Simulation summary

LaNiGe3 (I4mm), Sb atom occupying a Ge lattice site (5-fold site), sublattice concentration 1/15 by DFT-r2SCAN → near-Fermi-level density of states (DOS, window half-width ≈ 0.4 eV) 0.264 states/eV per atom
UPS (P4/nmm), neutral P vacancy, 24-atom cell by DFT-HSE06 → near-Fermi-level density of states (DOS, window half-width ≈ 0.4 eV) 0.288 states/eV per atom, DOS spin polarization near EF 37.83 %, maximum site-projected spin moment 2.137 Bohr magnetons
Hf3NbC2Si2 (P3m1) by DFT-HSE06 → near-Fermi-level density of states (DOS, window half-width ≈ 0.4 eV) 0.347 states/eV per atom
FeCo2Ga (Fm-3m), Hf substituting for Ga, 25% Hf by optB86b-vdW+SOC → near-Fermi-level density of states (DOS, window half-width ≈ 0.4 eV) 0.714 states/eV per atom, net spin magnetisation per cell 19.98 Bohr magnetons, maximum site-projected spin moment 2.816 Bohr magnetons, largest orbital moment magnitude on any atom 0.064 Bohr magnetons
Ti6C5F (C2/m), neutral Ti vacancy (site 1 of 2), 36-atom cell by DFT-r2SCAN → near-Fermi-level density of states (DOS, window half-width ≈ 0.4 eV) 0.253 states/eV per atom
Co2Pt2PdNi (P4mm), Ru atom occupying a Co lattice site (next to 4 Co and 8 Pt), dopant: Ru, 12.5% by optB88-vdW → near-Fermi-level density of states (DOS, window half-width ≈ 0.4 eV) 1.287 states/eV per atom, DOS spin polarization near EF -45.17 %, net spin magnetisation per cell 18.81 Bohr magnetons, maximum site-projected spin moment 1.869 Bohr magnetons
HgP2 (P-3m1), neutral antisite P on the Hg sublattice, calculated in a cell of 27 atoms by HSE06+D3(BJ) → near-Fermi-level density of states (DOS, window half-width ≈ 0.4 eV) 0.129 states/eV per atom
Chevrel-phase KMo6S8, Cl atom occupying a S lattice site (3-fold site), sublattice concentration 1/16 by DFT-HSE06 → near-Fermi-level density of states (DOS, window half-width ≈ 0.4 eV) 0.367 states/eV per atom
SrPt2Cd4 (P42/mnm), Ni substituting for Pt, 1 in 8 by DFT-HSE06 → near-Fermi-level density of states (DOS, window half-width ≈ 0.4 eV) 0.319 states/eV per atom
HfTa2Ge2 (P4/mbm) by mBEEF → near-Fermi-level density of states (DOS, window half-width ≈ 0.4 eV) 0.332 states/eV per atom
Ta4FePt (P4/mcc) by DFT-HSE06 → near-Fermi-level density of states (DOS, window half-width ≈ 0.4 eV) 0.653 states/eV per atom
Ni7As2Te (I4/mmm), Zn substituting for Ni (12-fold site), 2.86% Zn by DFT (LDA) → near-Fermi-level density of states (DOS, window half-width ≈ 0.4 eV) 0.741 states/eV per atom
Y3SeS2 (P-3m1), neutral S interstitial, calculated in a cell of 24 atoms by DFT (LDA) → near-Fermi-level density of states (DOS, window half-width ≈ 0.4 eV) 0.423 states/eV per atom
Y6In2CO (Fm-3m), neutral In interstitial, 30-atom cell by DFT-PBEsol → near-Fermi-level density of states (DOS, window half-width ≈ 0.4 eV) 0.472 states/eV per atom
ordered Ag3In0.5Al0.5 (P4/mmm) by DFT-PBEsol → near-Fermi-level density of states (DOS, window half-width ≈ 0.4 eV) 0.302 states/eV per atom
Ba3Sr2Sb3 (P63/mcm), neutral antisite Ba on the Sr sublattice, calculated in a cell of 32 atoms by HSEsol → near-Fermi-level density of states (DOS, window half-width ≈ 0.4 eV) 0.331 states/eV per atom
Ba2PtInO6 (Fm-3m), P atom occupying an O lattice site, sublattice concentration 1/24 by DFT-r2SCAN → near-Fermi-level density of states (DOS, window half-width ≈ 0.4 eV) 0.507 states/eV per atom
B2 NiAl (Pm-3m), Hf substituting for Ni, 1 in 16 by optB86b-vdW → near-Fermi-level density of states (DOS, window half-width ≈ 0.4 eV) 0.534 states/eV per atom
WNbS4 (P-6m2) by rev-vdW-DF2 → near-Fermi-level density of states (DOS, window half-width ≈ 0.4 eV) 0.380 states/eV per atom
HfZrN2 (P-6m2) by r²SCAN+D3(BJ) → near-Fermi-level density of states (DOS, window half-width ≈ 0.4 eV) 0.241 states/eV per atom
Rh7Pd (Fm-3m), Li substituting for Pd, 1 in 4 by DFT-PBEsol → near-Fermi-level density of states (DOS, window half-width ≈ 0.4 eV) 1.422 states/eV per atom
ordered Zr0.5Ti0.5Te2 (P2/m), Ga atom occupying a Ti lattice site, sublattice concentration 1/4 by DFT (LDA) → near-Fermi-level density of states (DOS, window half-width ≈ 0.4 eV) 0.449 states/eV per atom
Mg6IrPd2 (P-3m1), neutral missing Pd atom, calculated in a cell of 36 atoms by DFT-r2SCAN → near-Fermi-level density of states (DOS, window half-width ≈ 0.4 eV) 0.339 states/eV per atom
MnNi6Zn (P-6m2), neutral missing Ni atom (site 2 of 2), calculated in a cell of 24 atoms by DFT-HSE06 → near-Fermi-level density of states (DOS, window half-width ≈ 0.4 eV) 0.297 states/eV per atom, DOS spin polarization near EF -26.48 %, net spin magnetisation per cell 23.65 Bohr magnetons, maximum site-projected spin moment 4.019 Bohr magnetons